| Compound | Space group | Case | Theory | Remark | Isotropic ⁶⁹Ga hyperfine coupling a [MHz] | Axial ⁶⁹Ga hyperfine coupling b (A∥ = a + 2b) [MHz] |
|---|---|---|---|---|---|---|
| wurtzite gallium mononitride | P63mc | Sc atom occupying a Ga lattice site neighboring a Fe atom occupying a Ga lattice site, charge +1, spin 2, about C1 symmetry, nucleus: Ga with 4 N at 1.93 to 1.99 Å, 3.19 Å from the atom with the most spin | r2SCAN on HSE06 geometries | the isotropic part lacks core polarization; in a test radical the isotropic part was over 25% off the all-electron value | 16.7 | 1.63 |
| β-gallium sesquioxide | - | S atom occupying an O lattice site neighboring a Mg atom occupying a Ga lattice site, charge 0, spin 1/2, on the O site with 3 Ga at a mean 1.91 Å and the Ga site with 6 O at a mean 2.00 Å, about C1 symmetry, nucleus: Ga with 5 O at 1.93 to 2.08 Å and 1 S at 2.33 Å, 2.33 Å from the atom with the most spin | DD-PBE0 on HSE06 geometries | this charge is never the stable one; the isotropic part lacks core polarization | -41.4 | -0.80 |